Computed values

[LDA] orthorhombic Ti2CTeSe [Cmcm, #63] (remark: doubtful: it includes the strain energy of another functional's geometry): formation energy = -0.54 eV/atom
[LDA] cubic LuIn3 [Pm-3m, #221], (111) face, 7.8 Å thick: theoretical band gap = 0.00 eV; vs experimental value: bulk LuIn3 (AuCu3 type, Pm-3m): band gap = 0 eV (a metal, no gap)
[GGA-PBEsol] ZrCuSiP [P4/nmm], (100) surface, 7.1 Å film: mean distance to the nearest neighbour = 2.417 Å, distance between the film's outermost nuclei = 5.617 Å, shortest distance between two atoms = 2.260 Å
[revPBE] ZrTiO4 [C2/m], (100) surface, 10.1 Å film: ionization energy = 5.52 eV